First-principles data

When gaseous Cr(CO)4(OH2)⁺ (quartet, cation of: aquatetracarbonylchromium) is calculated with ωB97X-D3(BJ) (remark: a ground state's spin is unsure), the distance between the central Cr atom and a coordinating C atom is 2.034 Å, the distance between the central Cr atom and a coordinating O atom is 2.216 Å, the smallest C–Cr–C valence angle is 89 deg, the maximum C-Cr-C angle is 164 deg, the narrowest C–Cr–O angle is 98 deg and the largest C–Cr–O bond angle is 99 deg.